Calculated properties

Q: What does r2SCAN+rVV10 give for an unsupported (100) nanosheet comprising 8 cationic layers of t-HfO2 (P42/nmc) (each surface loses 1 O per 37 Å² cell and gains 2 F per O lost, hkl referred to a 3.6 × 3.6 × 5.2 Å cell) (remark: not checked against measurements; it may have no barrier to the lower form; only metastable)?
A: The effective coordination number (ECoN) of cation layer 1, counted from the surface (average of the two surfaces) is 5.7, the effective coordination number (ECoN) of cation layer 2, counted from the surface (average of the two surfaces) is 7.0, the effective coordination number (ECoN) of cation layer 3, counted from the surface (average of the two surfaces) is 6.6 and the effective coordination number (ECoN) of cation layer 4, counted from the surface (average of the two surfaces) is 6.8.